First-principles data

crystal	symmetry	theory	remark	bulk elastic modulus [GPa]
Ag8Cu	#2	PET-MAD-S 1.6 (machine-learned potential)	-	90
BaMgGe	#129	GGA-PBEsol	-	36
AgBS2	#161	PET-OMat-S (machine-learned potential)	doubtful: it relaxed to a cell whose proportions differ from the given one's by over 8%	28
HfTaNbWC4	#8	r²SCAN	-	318
Sc4CS3	#65	PET-MAD-S 1.6 (machine-learned potential)	-	100
Ca2CoWO6	#225	PET-OMat-S (machine-learned potential)	-	149
CdZn4Te5	#8	SevenNet-l3i5 (machine-learned potential)	-	42
MgFe3C	#221	r²SCAN	doubtful	143
BeZnS2	#31	GGA-PBEsol	-	87
Al5Ga3Ge4O20	#1	MACE-MPA-0 (machine-learned potential)	-	120
Zn2Cd4S5Se	P1	PET-OMAD-S (machine-learned potential)	-	63
In4GaAs5	#82	MACE-MPA-0 (machine-learned potential)	-	54